First-principles data

Q: What does HSE06+SOC give for conduction-band electrons in Cu2P7 in C2/m, #12?
A: The Seebeck coefficient at 600 K (doping 1e+18 per cm³) is -599 μV/K, the Seebeck coefficient at 600 K (doping 1e+19 per cm³) is -402 μV/K, the Seebeck coefficient at 600 K (doping 1e+20 per cm³) is -215 μV/K and the Seebeck coefficient at 600 K (doping 1e+21 per cm³) is -68 μV/K.

Q: What does r²SCAN+U and HSE06 give for O12V5 in C2, #5?
A: The electronic permittivity is 4.29, the ionic permittivity is 11.5, the refractive index is 2.07, the birefringence is 0.190, the reflectance below the gap is 0.122 and the electronic polarisability is 29.6 Å³ per formula unit.

Q: What does r²SCAN+U and HSE06 give for Cr3NiO16P4 in Pm, #6?
A: The strongest infrared line is 1201 cm-1, the strongest infrared line's intensity is 2700 km/mol, the total infrared intensity is 22077 km/mol and the highest polar longitudinal frequency is 1302 cm-1.

Q: What does HSE06+SOC give for p-type transport in X2-scandium oxyorthosilicate?
A: The Seebeck coefficient at 900 K (doping 1e+18 per cm³) is 794 μV/K, the Seebeck coefficient at 900 K (doping 1e+19 per cm³) is 596 μV/K, the Seebeck coefficient at 900 K (doping 1e+20 per cm³) is 397 μV/K and the Seebeck coefficient at 900 K (doping 1e+21 per cm³) is 196 μV/K.

Task: estimate the r²SCAN+rVV10 result for BiSeI in Pnma (at 300 K).
Answer: median free path (heat carriers) 11 nm, median speed (heat carriers) 1.1 km/s and median lifetime (heat carriers) 9.5 ps

Q: What does r²SCAN+SOC give for electrons in MgBeTe2 in I-42d?
A: The highest power factor over relaxation time (with a coefficient of at least 100 microvolt per K, 300 K) is 2.6 ×10¹⁰ W/(m K² s) and the highest power factor over relaxation time (with a coefficient of at least 100 microvolt per K, 600 K) is 14 ×10¹⁰ W/(m K² s).

Task: estimate the HSE06+SOC result for holes in ScAuGe in P63mc.
Answer: Seebeck coefficient at 900 K (doping 1e+18 per cm³) 10 μV/K, Seebeck coefficient at 900 K (doping 1e+19 per cm³) 11 μV/K, Seebeck coefficient at 900 K (doping 1e+20 per cm³) 18 μV/K and Seebeck coefficient at 900 K (doping 1e+21 per cm³) 37 μV/K

Task: estimate the HSE06+SOC result for bismuth copper oxytelluride in P4/nmm, #129.
Answer: undoped conductivity over relaxation time (a, 300 K) 0.063 ×10¹⁸ per Ω m s, undoped conductivity over relaxation time (a, 600 K) 1.8 ×10¹⁸ per Ω m s, undoped conductivity over relaxation time (a, 900 K) 7.0 ×10¹⁸ per Ω m s, undoped conductivity over relaxation time (c, 300 K) 0.021 ×10¹⁸ per Ω m s, undoped conductivity over relaxation time (c, 600 K) 0.68 ×10¹⁸ per Ω m s and undoped conductivity over relaxation time (c, 900 K) 2.8 ×10¹⁸ per Ω m s

Task: estimate the DFT-r2SCAN result for AsPtSm in P63/mmc, #194.
Answer: phonon energy below which half of the resistivity at 77 K lies 10 meV

Q: What does r²SCAN+rVV10 give for Al2Mg2S5 in P-3m1, #164 (evaluated at temperature T = 600 K)?
A: The frequency below which heat is carried (50%) is 94 cm-1 and the frequency below which heat is carried (90%) is 188 cm-1.

Task: estimate the DFT-r2SCAN result for BaCuS2ScSe in Cmcm, #63.
Answer: mean on site force constant (Ba) 67 N/m, mean on site force constant (Cu) 74 N/m, mean on site force constant (Sc) 102 N/m, mean on site force constant (Se) 130 N/m and mean on site force constant (S) 98 N/m

Q: What does HSE06+SOC give for conduction-band electrons in ordered ZnGeAs0.5P1.5 in C2, #5?
A: The Seebeck coefficient at 900 K (doping 1e+18 per cm³) is -703 μV/K, the Seebeck coefficient at 900 K (doping 1e+19 per cm³) is -505 μV/K, the Seebeck coefficient at 900 K (doping 1e+20 per cm³) is -312 μV/K and the Seebeck coefficient at 900 K (doping 1e+21 per cm³) is -143 μV/K.